zinc blende Ge₀.₅Si₀.₅, substitutional chromium on the germanium site (Cr_Ge), chemically ordered model, uncharged defect, 2 unpaired e⁻ | HSE06 (partly with r²SCAN force constants) + T-matrix and Boltzmann transport (remark: the same calculation in r2SCAN missed its lab check; leaves out scattering by the defect's spin or reorientation; from a small supercell, whose images affect the defect strongly; the real, disordered material conducts heat much less well) | number density of defects degrading the 300 K lattice thermal conductivity by 10%: 3.5e+18 cm^-3 | number density of defects degrading the 300 K lattice thermal conductivity by 50%: 5.6e+19 cm^-3
ZnInGaO4 [R3m], P on Ga's site, ordered model, charge +2, no free-carrier scattering, averaged over directions | r²SCAN + T-matrix and Boltzmann transport (remark: this method missed its lab check on dopants that give free carriers; the defect's scattering is probably a little low; the real, disordered material conducts heat much less well) | number density of defects degrading the 300 K lattice thermal conductivity by 10%: 6e+19 cm^-3
3C-SiC [F4̄3m], substitutional sodium on the carbon site (Na_C), Na relaxes away from the ideal site, net defect charge +3, phonon scattering by carriers not included | PBEsol (partly with r²SCAN force constants) + T-matrix and Boltzmann transport (remark: the same calculation in r2SCAN missed its lab check on dopants that give free carriers; the defect's scattering is probably a little low; from a small supercell, whose images affect the defect strongly; rough, as a distortion around the defect is nearly unstable) | number density of defects degrading the 300 K lattice thermal conductivity by 10%: 2.7e+18 cm^-3 | number density of defects degrading the 300 K lattice thermal conductivity by 50%: 3.6e+19 cm^-3
AlSb [F-43m], Te on Sb's site, charge +1, no free-carrier scattering | HSE06 (partly with r²SCAN force constants) + T-matrix and Boltzmann transport (remark: the same calculation in r2SCAN missed its lab check on dopants that give free carriers; the defect's scattering is probably a little low) | number density of defects degrading the 300 K lattice thermal conductivity by 10%: 5.9e+19 cm^-3
baddeleyite-type HfO₂, substitutional carbon on the oxygen site (C_O), O site with CN = 3, charge q = +4, C off-site after optimization, akin to a close interstitial–vacancy pair, carrier scattering excluded, directional avg. | HSE06 (partly with r²SCAN force constants) + T-matrix and Boltzmann transport (remark: the same calculation in r2SCAN missed its lab check on dopants that give free carriers; the defect's scattering is probably a little low; the host's anharmonic force constants fit less well than usual) | number density of defects degrading the 300 K lattice thermal conductivity by 10%: 1.9e+19 cm^-3 | number density of defects degrading the 300 K lattice thermal conductivity by 50%: 2.9e+20 cm^-3
cubic diamond (C), copper on a lattice site (Cu_C), uncharged, 3 unpaired e⁻ | HSE06 (partly with r²SCAN force constants) + T-matrix and Boltzmann transport (remark: the same calculation in r2SCAN missed its lab check; leaves out scattering by the defect's spin or reorientation; from a small supercell, whose images affect the defect strongly) | number density of defects degrading the 300 K lattice thermal conductivity by 10%: 1.5e+18 cm^-3 | number density of defects degrading the 300 K lattice thermal conductivity by 50%: 2.3e+19 cm^-3
zinc blende GaAs, substitutional carbon on the gallium site (C_Ga), +1 charge state, excluding phonon scattering by free carriers | r²SCAN + T-matrix and Boltzmann transport (remark: this method missed its lab check on dopants that give free carriers; the defect's scattering is probably a little low) | number density of defects degrading the 300 K lattice thermal conductivity by 10%: 1.9e+19 cm^-3 | number density of defects degrading the 300 K lattice thermal conductivity by 50%: 3.6e+20 cm^-3
cubic BP, substitutional carbon on the phosphorus site (C_P), -1 charge state, excluding phonon scattering by free carriers | PBEsol (partly with r²SCAN force constants) + T-matrix and Boltzmann transport (remark: the same calculation in r2SCAN missed its lab check on dopants that give free carriers; from a small supercell, whose images affect the defect strongly) | number density of defects degrading the 300 K lattice thermal conductivity by 10%: 2.8e+19 cm^-3 | number density of defects degrading the 300 K lattice thermal conductivity by 50%: 4.4e+20 cm^-3